With DFT-PBEsol, we obtain for an ordered alloy formed by replacing 1 out of every 16 Ru atoms with In in elemental ruthenium (Ru) [P6₃/mmc, No. 194] (cell formula Ru₁₅In, SG P-6m2, charge 0, tensile axis [0001], other σij = 0) (remark: not checked against measurements; earlier instabilities weren't tested; the pure host has one before its peak) an ideal tensile strength (ITS, first local maximum in true stress) of 32.7 GPa, a nominal tensile strain at the stress maximum of 12.5 % and a relative change in ideal tensile strength (ITS) compared with the undoped material of -31.3 %.